Formula  Space group  System  Functional  Result
CsCl-type ZnAu  -  indium replacing gold, 12.5% In doping  DFT-r2SCAN  length of lattice vector a 3.178 angstrom; average distance from the dopant site to its 8 nearest neighbors 2.843 angstrom; change in average atomic volume 2.559 %
K2Se3  Cc  neutral Se vacancy (7-fold site), 30-atom cell, K-rich  DFT-r2SCAN  E_form -0.74 eV